{"compound": "MgFeF6", "space_group": "P4_2nm", "system": "element: Li", "method": "r2SCAN+U", "average Li intercalation voltage [V]": 6.82, "Li insertion capacity [mAh/g]": 133}
{"compound": "gallium tantalate", "space_group": "P-42c", "method": "r2SCAN+rVV10", "crystallographic density D_x [g/cc]": 5.09, "cohesive energy [eV/atom]": 6.22}
{"compound": "TmPd4In3", "space_group": "P4/mmm", "method": "DFT (PBE)", "bulk modulus B [GPa]": 112}
{"compound": "SrMg2NiAs2", "space_group": "P2/c", "system": "no spin", "method": "DFT (r2SCAN)", "E_f [eV/atom]": -0.67}
{"compound": "ScPt2Al", "space_group": "Pnma", "method": "DFT (r2SCAN)", "magnetic moment [Bohr magnetons per atom]": 0.00}
{"compound": "Pd2Au7P", "space_group": "Cmcm", "method": "DFT (r2SCAN)", "magnetic moment [Bohr magnetons per atom]": 0.00}
{"compound": "BaCa2Sb2", "space_group": "I4/mmm", "method": "HSEsol", "computed minimum vertical gap between the valence and conduction bands [eV]": 0.52, "crystallographic density D_x [g/cc]": 4.25, "formation energy ΔE_cp relative to the most competing phases [meV atom⁻¹]": 158}
{"compound": "RbNaPtTe2", "space_group": "Pmmn", "method": "r2SCAN+rVV10", "magnetic moment [Bohr magnetons per atom]": 0.00}